crystal; space group; method; remark; theoretical VBM–CBM gap [eV]
ZnNiSb2S5; P2/c; r²SCAN+rVV10; -; 0.51
CeTm2O4; R-3m; r²SCAN+U; 4f levels left out; 0.00
Si3B2N6; R-3c; HSE06; -; 2.73
TiRu3B2; Pnma; r2SCAN; -; 0.00
CrPoBr; P2_1/m; HSE06; -; 1.01
Co2FeNb3Te6; P31m; r²SCAN+rVV10; -; 0.19
Sm2MoMn2FeGe4; P-4m2; r2SCAN; 4f levels left out; 0.00
CuCo2Se3; P-3m1; r²SCAN+rVV10; -; 0.00
PdNbO4; P2/c; r2SCAN; -; 0.00
Sr5Ru3; I4/mcm; r2SCAN; -; 0.00
La2CuAlO6; R32; HSE06; -; 2.37
BaBiS2F; Aem2; r²SCAN+rVV10; -; 1.43